{"formula": "a-Al2O3 slab with 7.2 surface OH per nm²", "case": "reaction C8H11O2Si* + H* → C6H6 + C2H6O2Si* at a full inhibitor layer of trimethoxy(phenyl)silane (bound by SiPh(OMe)3 + H* → SiC8H11O2* + CH4O; 1.8 per nm²), surface cell area 1.11 nm²", "xc": "transition-state theory on r2SCAN+rVV10", "remark": "this method missed its lab check on layers' densities and losses; one patch of a glass that a learned potential made; the slab has a lower form; with estimated vibrations", "log10 of the forward pre-exponential factor (in s⁻¹) at 250 °C": 12.7, "log10 of the forward reaction rate constant in s⁻¹, T = 250 °C": -1.3}
{"formula": "amorphous MoO3 with 4.1 OH/nm² (model of the native oxide on Mo)", "case": "reaction [C2H3O2]* + MoCl5 → Cl* + [C2H3O2]MoCl4* at a full inhibitor layer of acetic acid (bound by AcOH + OH* → C2H3O2* + H2O; 4.1 per nm²), surface cell area 1.46 nm²", "xc": "rev-vdW-DF2//r2SCAN+rVV10", "remark": "not checked against measurements; a structure isn't fully relaxed; one patch of a glass that a learned potential made; the reference layer relaxed to a lower form", "adsorbed-product state energy with respect to the isolated reactants [eV]": -0.91}
{"formula": "hydroxylated monoclinic HfO2(-111) slab with a terminal OH density of 2.3 nm⁻² and a bridging OH density of 2.3 nm⁻²", "case": "HfCl4 adsorbed on a full inhibitor layer of butanethiol (bound by BuSH + OH* → C4H9S* + H2O; 3.8 per nm²), 1.31 nm² supercell, gas pressure 10 Pa", "xc": "transition-state theory on rev-vdW-DF2//r2SCAN+rVV10", "remark": "not checked against measurements; it binds more strongly between the inhibitors; rates may be too high at low temperature; with estimated vibrations", "log10 of the equilibrium site occupancy (fraction of sites) by the intact molecule at 250 °C, neglecting reactions": -7.3}
{"formula": "bare W(110) surface", "case": "reaction [C4H9S]* + ZrCp(NMe2)3 → NMe2* + [C4H9S]Zr(C5H5)(NMe2)2 (ZrCp(NMe2)3 = (cyclopentadienyl)tris(dimethylamido)zirconium) at a full inhibitor layer of butanethiol (bound by BuSH → C4H9S* + ½ H2; 6.1 per nm²), surface cell area 1.48 nm²", "xc": "rev-vdW-DF2//r2SCAN+rVV10", "remark": "not checked against measurements; an inhibitor lifts off the surface, over an unknown barrier; from a constrained structure, not a true saddle", "ΔE_TS (vs. separated reactants) [eV]": 8.59, "E_a from the adsorbed state [eV]": 9.04}